compound & space group & method & volume [A^3/atom] \\
\hline
intermetallic YNi$_4$Ga$_2$Al & R$\bar{3}$m, #166 & SevenNet-0 (machine-learned potential) & 14.6 \\